Computed values

According to r²SCAN, Hf₂Ag₃B₃ (space group Cmcm, no. 63) has a ΔHf of -0.6 eV per atom. According to r²SCAN, Al3NbO6 (space group P21/m) has a ΔHf of -3.1 eV per atom. According to r²SCAN, cesium selenide (space group P4₂/mnm, no. 136) has a ΔHf of -1.2 eV per atom. At the r2SCAN+rVV10 level, Pb₂TiO₆ (space group P321, no. 150) shows a ΔHf of -1.8 eV per atom. According to r²SCAN, TiW₃N₄ (space group C2, no. 5) has a ΔHf of -0.7 eV per atom. At the r²SCAN level, Ba2SnMo2N4 (space group Pmc21) shows a ΔHf of -0.7 eV per atom. According to r²SCAN, Ag2HgZnF4 (space group I-42m) has a ΔHf of -1.4 eV per atom. According to r2SCAN+rVV10, YRuGaSb₃ (space group P4/nmm, no. 129) has a ΔHf of -0.4 eV per atom. At the r²SCAN level, LiBa2Sr2AlMo2O12 (space group I41/amd) shows a ΔHf of -2.9 eV per atom. According to r2SCAN+rVV10, MgIrAs₂Se₆ (space group P2₁, no. 4) has a ΔHf of -0.5 eV per atom. At the r²SCAN level, AgGa₂ZrO₆ (space group P2₁/m, no. 11) shows a ΔHf of -2.0 eV per atom. According to r2SCAN+D4, LiZn₃Sb₅ (space group P4̄3m, no. 215) has a ΔHf of 0.0 eV per atom. At the r2SCAN+U level, NiPd₂F₆ (space group Pbca, no. 61) shows a ΔHf of -1.7 eV per atom. According to r2SCAN+rVV10, RuSiO₆ (space group P1̄, no. 2) has a ΔHf of -1.5 eV per atom. According to r2SCAN+rVV10, InNbS₄ (space group P1, no. 1) (ISPIN = 1) has a ΔHf of -0.9 eV per atom. According to optB86b-vdW, alpha-gold monoselenide has a ΔHf of 0.0 eV per atom. Experiment gives AuSe (β, C2/m) a formation enthalpy of -3.9 kJ/mol (298 K).